Calculated properties

Within HSE06 on r2SCAN geometries, an O atom (bonded to 3 Ga; 2.44 Å from the defect) at interstitial H (charge -1; as H on metal; nearest metals Zn at 1.5 Å, Ga at 2.1 Å, In at 3.3 Å, Zn at 3.4 Å and Ga at 3.5 Å) in a-In–Ga–Zn–O with cation ratio In:Ga:Zn = 1:2:1 (remark: such values missed their lab check; a learned potential made the glass; usually not the lowest form at this charge; includes a lasting rearrangement of the glass) is found to have a C_Q(¹⁷O) of 7.18 MHz.
Within HSE06 on r2SCAN geometries, an O atom (bonded to 2 In and 1 Ga; 2.87 Å from the defect) at an O vacancy holding one H (charge +1; as H on metal; the missing O was bonded to 2 In and 1 Ga; nearest metals Ga at 1.9 Å, In at 2.1 Å, In at 2.7 Å, In at 3.5 Å and In at 3.6 Å) in InGaZnO$_4$ in the amorphous state (remark: such values missed their lab check; a learned potential made the glass) is found to have a C_Q(¹⁷O) of 5.71 MHz.
Within LAK on r2SCAN geometries, an O atom (bonded to 3 Ga; 2.69 Å from the defect) at an O vacancy holding one H (charge -1; as H on metal; the missing O was bonded to 1 In and 2 Ga; nearest metals Ga at 1.9 Å, Ga at 2.0 Å, In at 2.2 Å, In at 3.1 Å and Ga at 3.2 Å) in amorphous indium gallium oxide with an atomic In:Ga ratio of 1:1 (remark: such values missed their lab check; a learned potential made the glass; it may ionize in a larger cell; metals trap two of the electrons, and in HSE06 such forms are almost never as stable as charge +1) is found to have a C_Q(¹⁷O) of 5.65 MHz.
Within HSE06 on r2SCAN geometries, an O atom (bonded to 3 In; to 3 In and 1 Zn without the defect; 3.91 Å from the defect) at interstitial H (charge +1; as a hydroxyl; nearest metals Zn at 2.5 Å, Zn at 2.7 Å, Ga at 2.8 Å, In at 2.8 Å and In at 2.9 Å) in a-In–Ga–Zn–O with cation ratio In:Ga:Zn = 2:2:1 (remark: such values missed their lab check; a learned potential made the glass) is found to have a C_Q(¹⁷O) of 4.82 MHz.
Within r²SCAN, an O atom (bonded to 1 Ga and 3 Zn; 3.46 Å from the defect) at an O vacancy (charge +2; the missing O was bonded to 1 In, 1 Ga and 1 Zn; nearest metals Zn at 2.0 Å, Ga at 2.5 Å, In at 2.5 Å, Zn at 3.2 Å and Ga at 3.6 Å) in a-In–Ga–Zn–O with cation ratio In:Ga:Zn = 4:2:3 (remark: such values missed their lab check; a learned potential made the glass; the sign means little, as η is near 1) is found to have a C_Q(¹⁷O) of 3.12 MHz and a quadrupolar asymmetry of 0.97.
Within HSE06 on r2SCAN geometries, an O atom (bonded to 3 In and 1 Ga; 2.55 Å from the defect) at interstitial H (charge +1; as a hydroxyl; nearest metals In at 2.4 Å, In at 2.5 Å, Ga at 2.6 Å, In at 2.8 Å and In at 3.0 Å) in a-In–Ga–Zn–O with cation ratio In:Ga:Zn = 2:1:1 (remark: such values missed their lab check; a learned potential made the glass) is found to have a C_Q(¹⁷O) of 1.78 MHz.
Within r²SCAN, an O atom (neighbours Zn at 1.99 Å (which has 4 O), In at 2.13 Å (5 O), In at 2.19 Å (7 O), In at 2.37 Å (5 O); 2.57 Å from the defect) at an O vacancy holding two H (charge 0; as two H on metals; the missing O was bonded to 4 In; nearest metals In at 2.1 Å, In at 2.2 Å, In at 2.7 Å, In at 3.0 Å and In at 3.5 Å) in amorphous In-Zn oxide (In:Zn = 2:1) (remark: such values missed their lab check; a learned potential made the glass; the structure isn't a minimum in HSE06) is found to have a C_Q(¹⁷O) of -1.77 MHz and a quadrupolar asymmetry of 0.19.
Within r²SCAN, an O atom (bonded to 4 In at 2.08 to 2.23 Å) in a-In–Ga–Zn–O with cation ratio In:Ga:Zn = 3:1:2 (quenched sample no. 2, free of defects) (remark: such values missed their lab check; a learned potential made the glass) is found to have a C_Q(¹⁷O) of 1.13 MHz and a quadrupolar asymmetry of 0.52.
An O atom (bonded to 2 In and 1 Zn; to 3 In and 1 Zn without the defect; 2.57 Å from the defect) at an O vacancy holding one H (charge -1; as H on metal; the missing O was bonded to 2 In and 1 Ga; nearest metals Ga at 1.9 Å, In at 2.2 Å, In at 2.5 Å, In at 3.5 Å and In at 3.7 Å) in a-In–Ga–Zn–O with cation ratio In:Ga:Zn = 3:1:1 was studied in HSE06 on r2SCAN geometries (remark: such values missed their lab check; a learned potential made the glass; it may ionize in a larger cell; metals trap two of the electrons, and in HSE06 such forms are almost never as stable as charge +1), where its C_Q(¹⁷O) equals 2.75 MHz.
An O atom (bonded to 2 Ga and 1 Zn at 1.84 to 2.03 Å) (the lower in coupling of 2 such) in amorphous gallium zinc oxide with an atomic Ga:Zn ratio of 5:1 (quenched sample no. 2, free of defects) was studied in r²SCAN (remark: such values missed their lab check; a learned potential made the glass; the sign means little, as η is near 1), where its C_Q(¹⁷O) equals -5.32 MHz and its quadrupolar asymmetry equals 0.97.
Within r²SCAN, an O atom (bonded to 4 Zn; 2.52 Å from the defect) at an O vacancy (charge +2; the missing O was bonded to 1 In, 1 Ga and 2 Zn; nearest metals Zn at 1.7 Å, In at 2.3 Å, Ga at 2.5 Å, Zn at 3.1 Å and Zn at 3.3 Å) in a-In–Ga–Zn–O with cation ratio In:Ga:Zn = 1:1:2 (remark: such values missed their lab check; a learned potential made the glass; includes a lasting rearrangement of the glass) is found to have a C_Q(¹⁷O) of -1.55 MHz and a quadrupolar asymmetry of 0.77.
Within HSE06 on r2SCAN geometries, an O atom (neighbours Ga at 1.91 Å (which has 4 O), Ga at 1.92 Å (5 O), In at 2.18 Å (6 O); 3.41 Å from the defect) at an O vacancy (charge +2; the missing O was bonded to 4 In; nearest metals In at 2.0 Å, In at 2.2 Å, In at 2.5 Å, Ga at 3.2 Å and In at 3.5 Å) in amorphous indium gallium oxide with an atomic In:Ga ratio of 1:2 (remark: such values missed their lab check; a learned potential made the glass; includes a lasting rearrangement of the glass) is found to have a C_Q(¹⁷O) of 4.71 MHz and a quadrupolar asymmetry of 0.42.
An O atom (bonded to 3 Ga; to 3 Ga and 1 Zn without the defect; 3.98 Å from the defect) at an O vacancy holding one H (charge -1; as H on metal; the missing O was bonded to 3 Ga; nearest metals Ga at 1.8 Å, Ga at 2.0 Å, Ga at 2.3 Å, In at 2.8 Å and Ga at 2.9 Å) in a-In–Ga–Zn–O with cation ratio In:Ga:Zn = 1:4:1 was studied in LAK on r2SCAN geometries (remark: such values missed their lab check; a learned potential made the glass; metals trap two of the electrons, and in HSE06 such forms are almost never as stable as charge +1; includes a lasting rearrangement of the glass), where its C_Q(¹⁷O) equals 3.07 MHz.
Within HSE06 on r2SCAN geometries, an O atom (of a hydroxyl; neighbours Ga at 1.90 Å (which has 4 O), Ga at 1.91 Å (5 O); H at 1.014 Å; 1.01 Å from the defect) at an O vacancy holding two H (charge +2; as one H on metal and a hydroxyl; the missing O was bonded to 4 Ga; nearest metals Ga at 1.8 Å, Ga at 2.1 Å, Ga at 2.2 Å, Ga at 2.4 Å and Ga at 3.3 Å) in Ga$_2$O$_3$ in the amorphous state (remark: such values missed their lab check; a learned potential made the glass) is found to have a C_Q(¹⁷O) of 5.53 MHz and a quadrupolar asymmetry of 0.37.
Within HSE06 on r2SCAN geometries, an O atom (bonded to 3 In and 1 Ga; 3.68 Å from the defect) at an O vacancy (charge +2; the missing O was bonded to 2 In and 1 Ga; nearest metals In at 2.0 Å, In at 2.2 Å, Ga at 2.3 Å, In at 3.6 Å and Zn at 3.8 Å) in a-In–Ga–Zn–O with cation ratio In:Ga:Zn = 10:1:1 (remark: such values missed their lab check; a learned potential made the glass; includes a lasting rearrangement of the glass) is found to have a C_Q(¹⁷O) of 2.40 MHz.
An O atom (bonded to 4 Ga; 3.83 Å from the defect) at an O vacancy (charge 0; the missing O was bonded to 2 In and 2 Ga; nearest metals In at 2.0 Å, In at 2.0 Å, Ga at 2.1 Å, Ga at 2.5 Å and Ga at 3.1 Å) in amorphous In-Ga oxide (In:Ga = 1:5) was studied in r²SCAN (remark: such values missed their lab check; a learned potential made the glass), where its C_Q(¹⁷O) equals 2.69 MHz and its quadrupolar asymmetry equals 0.51.
An O atom (bonded to 2 In, 1 Ga and 1 Zn at 1.86 to 2.39 Å) in amorphous In-Ga-Zn oxide (In:Ga:Zn = 1:3:2) (defect-free, quenched sample 2) was studied in r2SCAN with semicore states (remark: such values missed their lab check; a learned potential made the glass), where its C_Q(¹⁷O) equals -2.47 MHz.
Within HSE06 on r2SCAN geometries, an O atom (bonded to 1 In and 3 Zn; 2.84 Å from the defect) at an O vacancy holding one H (charge +1; as H on metal; the missing O was bonded to 1 In and 3 Zn; nearest metals Zn at 1.9 Å, Zn at 2.0 Å, In at 2.3 Å, Zn at 2.4 Å and Zn at 3.1 Å) in amorphous In-Zn oxide (In:Zn = 1:3) (remark: such values missed their lab check; a learned potential made the glass) is found to have a C_Q(¹⁷O) of -2.36 MHz.
An O atom (bonded to 4 Zn; 3.92 Å from the defect) at interstitial H (charge -1; as a hydroxyl; nearest metals Zn at 2.4 Å, Zn at 2.4 Å, Zn at 2.4 Å, Ga at 2.9 Å and Zn at 2.9 Å) in amorphous Ga-Zn oxide (Ga:Zn = 1:5) was studied in LAK on r2SCAN geometries (remark: such values missed their lab check; a learned potential made the glass; metals trap two of the electrons, and in HSE06 such forms are almost never as stable as charge +1), where its C_Q(¹⁷O) equals -1.85 MHz.
An O atom (bonded to 4 In; 2.68 Å from the defect) at an O vacancy holding one H (charge -1; as H on metal; the missing O was bonded to 1 In and 2 Zn; nearest metals Zn at 1.8 Å, Zn at 2.0 Å, In at 2.2 Å, In at 3.2 Å and Zn at 3.3 Å) in amorphous indium zinc oxide with an atomic In:Zn ratio of 1:2 was studied in LAK on r2SCAN geometries (remark: such values missed their lab check; a learned potential made the glass; it may ionize in a larger cell; metals trap two of the electrons, and in HSE06 such forms are almost never as stable as charge +1; the sign means little, as η is near 1), where its C_Q(¹⁷O) equals 2.26 MHz.
An O atom (bonded to 2 In, 1 Ga and 1 Zn; 3.03 Å from the defect) at interstitial H (charge -1; as H on metal; nearest metals Ga at 1.7 Å, Ga at 1.8 Å, In at 2.7 Å, Zn at 3.0 Å and Ga at 3.3 Å) in amorphous In-Ga-Zn oxide (In:Ga:Zn = 2:1:2) was studied in HSE06 on r2SCAN geometries (remark: such values missed their lab check; a learned potential made the glass; usually not the lowest form at this charge), where its C_Q(¹⁷O) equals 1.88 MHz.
An O atom (bonded to 4 In; 3.70 Å from the defect) at interstitial H (charge +1; as a hydroxyl; nearest metals In at 2.6 Å, In at 2.6 Å, In at 2.9 Å, In at 3.0 Å and In at 3.2 Å) in In$_2$O$_3$ in the amorphous state was studied in HSE06 on r2SCAN geometries (remark: such values missed their lab check; a learned potential made the glass), where its C_Q(¹⁷O) equals 2.78 MHz.
Within LAK on r2SCAN geometries, an O atom (bonded to 4 Zn; 3.51 Å from the defect) at an O vacancy (charge 0; the missing O was bonded to 4 Zn; nearest metals Zn at 1.7 Å, Zn at 1.9 Å, Zn at 2.1 Å, Zn at 2.8 Å and Zn at 2.9 Å) in amorphous indium zinc oxide with an atomic In:Zn ratio of 1:5 (remark: such values missed their lab check; a learned potential made the glass; it may ionize in a larger cell; the sign means little, as η is near 1) is found to have a C_Q(¹⁷O) of -2.09 MHz.
An O atom (bonded to 2 In and 1 Zn; to 3 In and 1 Zn without the defect; 2.76 Å from the defect) at an O vacancy holding one H (charge -1; as H on metal; the missing O was bonded to 1 In, 1 Ga and 1 Zn; nearest metals In at 1.7 Å, In at 2.0 Å, In at 2.3 Å, Zn at 2.3 Å and Zn at 3.7 Å) in a-In–Ga–Zn–O with cation ratio In:Ga:Zn = 5:1:6 was studied in HSE06 on r2SCAN geometries (remark: such values missed their lab check; a learned potential made the glass; the structure isn't a minimum in HSE06; metals trap two of the electrons, and in HSE06 such forms are almost never as stable as charge +1), where its C_Q(¹⁷O) equals 4.69 MHz.